[rVV10] AgAl3In2Se8 (space group P-4) (remark: doubtful: it includes the strain energy of another functional's geometry): ΔE_mix vs. P-42m AgIn5Se8 and P-42m AgAl5Se8 = -1.783 meV per atom